{"formula": "an extra Ag atom in organosilicate glass (SiCOH) with CH2 as a quarter of its bridges", "case": "charge +1, mean over cells' lowest sites", "xc": "r²SCAN", "remark": "this method missed its lab check; the glass is a bond-switching model", "distance from Ag to its nearest atom [Å]": 2.36}